* CsRbK2Cl4 in P2/m: PET-OMat-S+D3(BJ) (machine-learned potential) volume 35 Å³/atom
* hexagonal BaCu$_{2}$Si in P6$_{3}$/mmc, No. 194: HSE06 volume 22 Å³/atom
* orthorhombic BaCaZnBi$_{2}$ in Cmc2$_{1}$, No. 36: r2SCAN volume 33 Å³/atom
* tetragonal LaRu$_{2}$SiP in I4mm, No. 107: revTPSS volume 17 Å³/atom
* trigonal AgIrS$_{2}$ in P$\bar{3}$m1, No. 164: PET-OMAD-S (machine-learned potential) volume 17 Å³/atom
* orthorhombic TiAuInGa in Pmmm, No. 47: PET-MAD-S 1.6 (machine-learned potential) volume 18 Å³/atom
* tetragonal CaMg$_{2}$Hg$_{2}$ in I4/mmm, No. 139: HSE06 volume 25 Å³/atom
* orthorhombic Ti$_{2}$CoPtNi$_{2}$Zn$_{2}$ in C222, No. 21: HSE06 volume 13 Å³/atom
* rhombohedral MgBiO$_{3}$ in R$\bar{3}$, No. 148, (10$\bar{1}$0) plane strained biaxially by -1%: PBEsol volume 13 Å³/atom
* HfAuZnIn in F-43m: r2SCAN+rVV10 volume 18 Å³/atom
* cubic V$_{6}$RhPd in Pm$\bar{3}$, No. 200: LDA volume 13 Å³/atom
* monoclinic Ba$_{2}$H$_{2}$BrCl$_{3}$ in Pm, No. 6: N12 volume 26 Å³/atom
* trigonal InGeAsS in P3m1, No. 156: r2SCAN+rVV10 volume 25 Å³/atom
* tetragonal LaNiZnGa$_{2}$ in I$\bar{4}$m2, No. 119: OFR2 volume 18 Å³/atom
* D019 Mn$_{3}$Ge, (11$\bar{2}$0) plane strained biaxially by -2.4%: PBEsol volume 11 Å³/atom
* Hg5BeSe2Te4 in P3m1: r2SCAN+rVV10 volume 31 Å³/atom